Calculated properties

Calculations on an O atom (bonded to 2 In and 1 Ga; 3.78 Å from the defect) at interstitial H (charge -1; as a hydroxyl; nearest metals Ga at 2.3 Å, Ga at 2.6 Å, In at 2.6 Å, Ga at 2.6 Å and In at 2.7 Å) in amorphous In-Ga-O with In:Ga = 1:1 with LAK on r2SCAN geometries (remark: such values missed their lab check; a learned potential made the glass; metals trap two of the electrons, and in HSE06 such forms are almost never as stable as charge +1; includes a lasting rearrangement of the glass) yield a ¹⁷O quadrupolar coupling constant C_Q of 4.74 MHz.

Calculations on an O atom (bonded to 3 Ga and 1 Zn; 2.94 Å from the defect) at interstitial H (charge +1; as a hydroxyl; nearest metals Zn at 2.4 Å, Ga at 2.4 Å, Ga at 2.5 Å, Zn at 2.6 Å and Ga at 2.7 Å) in amorphous Ga-Zn-O with Ga:Zn = 2:1 with DFT (r2SCAN) (remark: such values missed their lab check; a learned potential made the glass) yield a ¹⁷O quadrupolar coupling constant C_Q of 4.01 MHz and an EFG asymmetry parameter η of 0.32.

With hybrid DFT (HSE06), we obtain for Ti incorporated on the Ga sublattice (TiGa) in zinc-blende GaP in F-43m (charge -1, spin 1, about Td symmetry, nucleus: Ga with 4 P at 2.33 to 2.37 Å, 3.87 Å from the atom with the most spin, mean of 12 alike) a ∫(ρ↑ − ρ↓) dV over the atom's Voronoi cell of 0.013 electrons, a Ns↑ − Ns↓ in the atom's PAW sphere of 0.007 electrons and a Np↑ − Np↓ in the atom's PAW sphere of 0.006 electrons.

With r2SCAN ΔSCF, we obtain for an added C atom (bonded to 1 Al at 2.01 Å, 2 Hf at 2.11 to 2.20 Å and 2 Ti at 2.19 to 2.59 Å; 1.5 Å outside the electrode's outer plane) at C on O's site (1.5 Å outside the electrode's outer plane) in a stack of m-phase HfO₂(001) contacted on both sides by Ti₃AlC(001) (remark: atoms' shifts narrowly missed their lab check; one small model of the interface; atoms move off their sites; the stack's own moments are left out) a Fermi-level-referenced C 1s binding energy (calibrated with one measured line) of 282.24 eV and a C 1s BE shift vs. the mean BE inside the defect-free electrode of 0.25 eV.

Calculations on the reaction Ru(dmbd)(CO)3* → Ru(dmbd)(CO)2* + CO* on Ru(10-15) precovered with 1.2 dmbd per nm² (1.69 nm² cell, dmbd: 2,3-dimethylbutadiene) with optB88-vdW//rev-vdW-DF2 (remark: the same calculation in rev-vdW-DF2 missed its lab check on clean surfaces' barriers; only an estimate, as no saddle converged) yield an Ea,app (from the gas-phase reactant) of -3.96 eV.

With rev-vdW-DF2, we obtain for Co(0001) (FM state) with Sc on one Co site 4.0 Å deep (remark: this method missed its lab check on pure metals) a ΔE for host + Sc(s) → host with Sc replacing one Co + Co(s, ferromagnetic) of 0.10 eV.

With HISS, we obtain for an interstitial Ta atom (Taᵢ) in corundum (Al₂O₃) (net spin 0 μB at charge +3 and 1 μB at charge +2, in a metastable form at charge +2) (remark: one charge is never the lowest (negative U); it has rearranged away from the named sites; this method missed its lab check) an ε(+3/+2) − Ev of 6.04 eV and an Ec − ε(+3/+2) of 3.40 eV.

With DFT (r2SCAN), we obtain for N_Si substitutional defect at a 90° Shockley partial with Si core in SiC in F-43m (Burgers vector 1/6⟨112⟩, line along ⟨110⟩, glide plane (111), core structure: glide set, with the double-period reconstruction, one defect per 12.3 Å of line) (remark: not checked against measurements) a (+1/0) transition level above the bulk valence band maximum for the defect at the dislocation core of 0.80 eV, a (0/-1) transition level above the bulk valence band maximum for the defect at the dislocation core of 1.65 eV and an ε(+1/0) − E_VBM in the bulk of 1.35 eV.

With B3LYP-D4/C-PCM, we obtain for the intermediate in the aqueous cleavage of the Si-C bond of SiF3-C2H5 (a cluster model of a low-k film, as made or after a plasma) by F⁻ (3 further explicit waters, etchant at 1 mol/L, associative path; at this point: adduct) a Si–C distance to the leaving group of 1.899 Å, a Si-O bond length (entering group) of 2.094 Å and a new bond–leaving group bond angle of 178 deg.

Calculations on an O atom (bonded to 3 Si at 1.77 to 1.88 Å; 2.2 Å from the defect's centre; 2.6 Å into the amorphous SiO2 from the interface) at an O vacancy (charge +2; 4.6 Å into the amorphous SiO2 from the interface) in a stack of layer of (001)-oriented m-HfO₂ with an amorphous SiO₂ underlayer with hybrid DFT (HSE06) (remark: one small model of the interface) yield a ground-state IAO charge of O of -0.85 e.

Calculations on C incorporated on the O sublattice (CO) in rutile SnO₂ (charge +3, spin 1/2, about C1 symmetry, nucleus: Sn with 6 O at 1.98 to 2.29 Å, 3.16 Å from the atom with the most spin) with r2SCAN on HSE06 geometries (remark: this charge is never the stable one; a lower, rearranged state exists; the isotropic part lacks core polarization) yield an isotropic component of the tin-119 hyperfine tensor of -129 MHz and an axial component b of the tin-119 hyperfine tensor (A∥ = A_iso + 2b) of -6.89 MHz.

Calculations on SiH₂Cl₂ on the 0.25 ML fcc-O (2×2) precovered Pt(111) surface (coverage 0.94 per nm², reacted: split into SiCl2 (on O and Pt), H (on Pt) and OH (with O from the surface, unbound), 2 Si-H bonds opened) with rev-vdW-DF2 (remark: not checked against measurements; other products may be lower) yield an adsorption energy with surface reaction, referenced to the gas-phase molecule (exothermic negative) of -3.55 eV.

With DFT (r2SCAN), we obtain for the As-B pair (AsN–BGa) in wurtzite GaN in P6₃mc (charge +2, C1 symmetry, local vibrational mode: the 4th highest of 8, mostly of atoms other than the defect's B, in a phonon gap) (remark: its lab check passed, but had no case like this) a harmonic vibrational frequency of 509 1/cm and a harmonic vibrational frequency with the defect's ¹¹B replaced by ¹⁰B of 510 1/cm.

With r2SCAN with semicore states, we obtain for an O atom (bonded to 3 In and 1 Ga at 1.88 to 2.35 Å) in amorphous phase of In-Ga-Zn-O with 3:2:1 cation stoichiometry (defect-free, quenched sample 6) (remark: such values missed their lab check; a learned potential made the glass) a ¹⁷O quadrupolar coupling constant C_Q of 2.72 MHz.

Calculations on SiClF₂* → SiClF* + F* on Si-terminated ZrSi₂(021) (c < a < b) with RPBE//rev-vdW-DF2 yield a barrier height from the adsorbed reactant to the transition state of 1.21 eV.

With transition-state theory on rev-vdW-DF2//r2SCAN+rVV10, we obtain for the reaction OMe* → H2C=O* + H* (ligand's decomposition on a metal; following MeOH → OMe* + H) on Ta(110) clean surface (1.23 nm² cell) a log10 k (k in s⁻¹) at 100 °C of 2.8, a log10 k (k in s⁻¹) at 200 °C of 4.9, a log10 k (k in s⁻¹) at 300 °C of 6.2 and a log10 k (k in s⁻¹) at 400 °C of 7.1.